When Mg substituting for Ge in chalcopyrite CdGeAs2 [I-42d] (1 in 8) is calculated with HSE06 (remark: doubtful: it includes the strain energy of another functional's geometry), the substitutional energy is 0.77 eV. We ran HSE06 on the (110) surface of Y4Au3Zn [P4/mmm] (7.5 Å film) and found that its calculated energy band gap is 0.00 eV. When a 2D slab of Hf2TaS3Se3 [R3] (1L nanosheet) is calculated with r2SCAN+D3(BJ), the average nearest-neighbour interatomic distance is 2.535 angstrom, the thickness excluding van der Waals radii is 3.060 angstrom and the cell length a is 6.230 angstrom. When Sn replacing Al (Sn_Al) in L12 TiAl3 [Pm-3m] (1 of 24 replaced) is calculated with PBEsol, the D(E) averaged from about 0.4 eV below to about 0.4 eV above EF is 0.580 states/eV per atom.